AlGa3Te10 (Cm) by TM (remark: doubtful: it includes the strain energy of another functional's geometry) → E_f -0.25 eV atom⁻¹
ZrHf3S2Se6 (Pm, monoclinic), two-dimensional crystal, number of layers: 2 by HSE06+D3 → calculated direct gap Eg,dir 1.312 eV
Mn3GaVSe8 (R3m), neutral Se vacancy (next to 1 Ga, 2 Mn and 1 V), 26-atom cell, from the pure elements by DFT (PBEsol) (remark: doubtful) → formation enthalpy 2.02 eV
PtCo2Fe3 (P-3m1, trigonal) by DFT (r2SCAN) (remark: without LO-TO splitting) → highest Γ-point phonon frequency 271 cm⁻¹
NiYLa2 (Pnma, orthorhombic) by MACE-MPA-0 (machine-learned potential) → G_Hill 17.41 GPa, E_VRH 44.79 GPa, νH 0.286, speed of sound (longitudinal, polycrystalline) 3.084 km s⁻¹, S-wave velocity of the polycrystalline material 1.687 km s⁻¹, Debye temperature ΘD from the average sound velocity 182.6 K
TiSn3S8 (P-3m1), Br substituting for S (site 3 of 4), 1 in 24 by r2SCAN+D3(BJ) → a 3.617 Å, c 23.65 Å, average distance from the dopant site to its 3 nearest neighbors 2.832 Å, relative change in volume per atom 1.296 %
AgFeZr4 (P4/mcc, tetragonal), (101) surface plane, slab thickness = 8.4 Å by DFT (PBEsol) → specific surface energy 1.78 J m⁻²
Sn2AuNi2Sb2 (R-3m, rhombohedral) by SevenNet-0 (machine-learned potential) → G_Hill 14.47 GPa, E_VRH 41.00 GPa, elastic tensor component C11 109.7 GPa, elastic tensor component C12 73.07 GPa, elastic tensor component C13 70.51 GPa, elastic tensor component C33 96.10 GPa
Al2PSb (Pmn21, orthorhombic) by vdW-DF2 → Debye temperature ΘD from the average sound velocity 364.6 K
Ba4AsP (P4/mmm, tetragonal), (101) surface plane, slab thickness = 4.4 Å by MACE-MPA-0 (machine-learned potential) → specific surface energy 0.18 J m⁻²
Nb5SiAs2 (C2/c), neutral Nb-on-As antisite, 32-atom cell, from the pure elements by DFT (r2SCAN) → formation enthalpy 2.62 eV
Al2Ga4AsSb5 (C2, monoclinic) by DFT (PBEsol) → volume 27.6 Å³ per atom
Sr2As3P3 (Cm, monoclinic) by OFR2 (remark: doubtful: it includes the strain energy of another functional's geometry) → E_f -0.67 eV atom⁻¹
Co8WNb2Ta (P3m1, trigonal), neutral Co monovacancy (V_Co) (site 2 of 4), 36-atom cell, chemical potentials of the pure elements by hybrid DFT (HSE06) (remark: doubtful: it includes the strain energy of another functional's geometry) → formation enthalpy -14.17 eV
SnPb7S6Se2 (P-1, triclinic), substitutional Ge impurity at the Pb site (Ge_Pb) (next to 5 S and 1 Se), on 1 of 14 sublattice sites by DFT (PBEsol) → energy of substitution 0.77 eV
Li2RbF3 (I4/mmm, tetragonal), (100) surface plane, slab thickness = 3.9 Å by HISS → ionization potential (IP) 9.19 eV
Na2CsH2F (Immm, orthorhombic) by hybrid DFT (HSE06) → calculated largest energy gap near the Fermi level 3.754 eV, calculated HOMO-LUMO energy gap ΔEHL 3.754 eV
TiV2Si6 (C222) by DFT (PBEsol) → E_f -0.62 eV atom⁻¹
CaAl3Ge (P1), As substituting for Ge, 11.1% As by DFT (PBEsol) → D(E) averaged from about 0.4 eV below to about 0.4 eV above EF 0.416 states/eV per atom
BaLaAu2Sn2 (P-3m1) by DFT (PBEsol) → E_f -0.81 eV atom⁻¹
Al2ZnAu8 (P-1, triclinic), (001) surface plane, slab thickness = 13.2 Å by SOGGA (remark: doubtful: it includes the strain energy of another functional's geometry) → specific surface energy 1.25 J m⁻²
Co2Ge, (100) film, about 7 Å thick, with Pt for the outermost Co by PBEsol+DMFT → largest local d moment surviving at long times in the paramagnet 1.021 μ_B, max. d-shell μ_inst 1.639 μ_B, quasiparticle mass enhancement 2.025
Ag2SiS3 (P21/c, monoclinic), substitutional Zn impurity at the Ag site (Zn_Ag) (3-fold site), on 1 of 8 sublattice sites by DFT (PBEsol) → calculated largest energy gap near the Fermi level 1.187 eV, calculated HOMO-LUMO energy gap ΔEHL 0.000 eV
Pb3Zr5Se (P63/mcm, hexagonal) by DFT (r2SCAN) → a 8.713 Å, c 6.121 Å
Sn2Ta (P6422, hexagonal), (0001) surface plane, slab thickness = 14.8 Å by DFT-LDA → D(E) averaged from about 0.2 eV below to about 0.2 eV above EF 0.812 states/eV per atom
InCdSbSe (R3m, rhombohedral), (11-20) surface plane, slab thickness = 13.4 Å by TASK → electron affinity (EA) 3.48 eV
W3Se2Te4 (P-6m2, hexagonal), substitutional I impurity at the Se site (I_Se), on 1 of 8 sublattice sites by rVV10 → calculated HOMO-LUMO energy gap ΔEHL 0.000 eV
Li2SiO3 (Cmc21, orthorhombic), (110) surface plane, slab thickness = 9.3 Å by DFT (r2SCAN) → ionization potential (IP) 5.98 eV
Al3AgTi2 (Cmmm, orthorhombic) by DFT-LDA (remark: without LO-TO splitting) → highest Γ-point phonon frequency 345 cm⁻¹
Cu2RbBr3 (Cmcm, orthorhombic), substitutional S impurity at the Br site (S_Br) (4-fold site), on 1 of 12 sublattice sites by hybrid DFT (HSE06) → calculated largest energy gap near the Fermi level 1.991 eV, calculated HOMO-LUMO energy gap ΔEHL 1.149 eV, total spin moment ms of the cell 1 μ_B, largest single-site spin moment (m_max) 0.204 μ_B
W3S4Te2 (Cm, monoclinic), two-dimensional crystal, 1-layer by HLE16 → calculated direct gap Eg,dir 1.474 eV
Sc3Ni2Cu3 (P-62m) by PET-OMat-S (machine-learned potential) → volume 15.7 Å³ per atom